Calculated properties

With r²SCAN molecular dynamics, we obtain for a recoiling N atom in Si3N4 (β-Si3N4 structure, on a threefold axis, bonded to 3 Si, 182-atom cell at 0 K, kicked along [-0.96 1 -0.04 0.97], 15° from pointing at a bonded neighbour, on a line that passes 0.5 Å from the Si atom 1.7 Å ahead, one trajectory after a recoil of 42.8 eV) a kinetic energy of the primary knock-on atom at 26.39 fs of 1.26 eV, a kinetic energy of the primary knock-on atom at 38.66 fs of 0.91 eV, a kinetic energy of the primary knock-on atom at 58.76 fs of 0.84 eV, a kinetic energy of the primary knock-on atom at 89.06 fs of 0.35 eV, a kinetic energy of the primary knock-on atom at 130.44 fs of 0.10 eV and a kinetic energy of the primary knock-on atom at 195.22 fs of 0.09 eV.

Calculations on the Al PKA in AlSb (F-43m, #216) (144-atom simulation box at 0 K, one trajectory at recoil energy 20.6 eV, 4 bonded Sb neighbours, knock-on along [-1 0.15 0.55] at 46° to the direction towards one of them, Sb atom 5.0 Å forward along the recoil axis and 1.2 Å off it) with r²SCAN molecular dynamics yield a kinetic energy of the primary knock-on atom at 3.72 fs of 19.85 eV, a kinetic energy of the primary knock-on atom at 5.62 fs of 19.00 eV, a kinetic energy of the primary knock-on atom at 7.56 fs of 17.93 eV, a kinetic energy of the primary knock-on atom at 10.59 fs of 16.37 eV, a kinetic energy of the primary knock-on atom at 15.88 fs of 15.54 eV and a kinetic energy of the primary knock-on atom at 24.41 fs of 14.84 eV.

With r²SCAN molecular dynamics, we obtain for the Al PKA in AlAs (F-43m, #216) (PKA bonded to 4 As, 144-atom supercell, T = 0 K, recoil about 3° off [-1-1-1] and 68° from the direction to a bonded neighbor, impact parameter 2.1 Å with the As atom 4.2 Å ahead, single trajectory at a PKA energy of 9.09 eV) a kinetic energy of the primary knock-on atom at 4.11 fs of 8.70 eV, a kinetic energy of the primary knock-on atom at 5.53 fs of 8.46 eV, a kinetic energy of the primary knock-on atom at 8.45 fs of 7.93 eV, a kinetic energy of the primary knock-on atom at 11.46 fs of 7.42 eV, a kinetic energy of the primary knock-on atom at 16.17 fs of 6.74 eV and a kinetic energy of the primary knock-on atom at 24.56 fs of 5.59 eV.